Formula	Symmetry	Functional	Result
rhombohedral ScBSe3	No. 167	PET-MAD-S 1.6 (machine-learned potential)	Voigt–Reuss–Hill shear modulus 32.38 GPa; E_VRH 82.84 GPa; elastic constant C11 124.8 GPa; elastic constant C12 48.18 GPa; elastic constant C13 39.65 GPa; elastic constant C33 77.01 GPa
cubic In4P3Te	No. 221	PET-OMAD-S (machine-learned potential)	Voigt–Reuss–Hill shear modulus 35.19 GPa; E_VRH 90.53 GPa; maximum zone-centre phonon frequency ω_max of the modelled cell 215.2 1/cm; ν_VRH 0.286; polycrystalline longitudinal elastic wave velocity v_l 4.343 km/s; transverse elastic wave velocity in the polycrystal 2.377 km/s
monoclinic In2GaScS6	No. 6	PBEsol	Voigt–Reuss–Hill shear modulus 16.41 GPa; E_VRH 42.43 GPa; ν_VRH 0.293; polycrystalline longitudinal elastic wave velocity v_l 3.878 km/s; transverse elastic wave velocity in the polycrystal 2.098 km/s
rhombohedral AgBa2As	No. 166	PET-OMAD-S (machine-learned potential)	Voigt–Reuss–Hill shear modulus 10.99 GPa; E_VRH 28.45 GPa; elastic constant C11 40.29 GPa; elastic constant C12 14.12 GPa; elastic constant C13 18.53 GPa; elastic constant C33 26.77 GPa